Q: What does HSE06@PBE give for trigonal Ga2AlP3 (#156)?
A: The calculated smallest direct gap is 2.952 eV.

Q: What does DFT (PBE) give for the (11-20) surface of Pb2SeTe (R-3m) (9.0 Å film)?
A: The ionization potential is 4.8 eV.

Task: estimate the DFT (PBE) result for double perovskite Cs2AgSbCl6.
Answer: static dielectric constant 15

Task: estimate the r²SCAN+rVV10 result for monoclinic NbMoSe4 (#8).
Answer: calculated band gap 0.0 eV